- interstitial O impurity in the Σ23 (5 -14 3)/(-5 -13 6) asymmetric boundary of bcc Mo, misorientation angle 40.5°, site ranked 82 of 86 from the most stable by a learned potential, 0.66 solute atoms per nm²: RPBE (remark: not checked against measurements) E_seg relative to the most stable site in bulk Mo (negative if bound) -0.33 eV